According to vdW-DF3-opt1, a (010) slab of W7Ag intermetallic (Cmmm, orthorhombic) (11.1 Å film) (remark: doubtful: it includes the strain energy of another functional's geometry) has a surface formation energy of 3.12 J/m^2.
According to PET-OMAD-S (machine-learned potential), a (100) slab of Pd4AuSn intermetallic (C2/m, monoclinic) (12.5 Å film) has a surface formation energy of 1.59 J/m^2.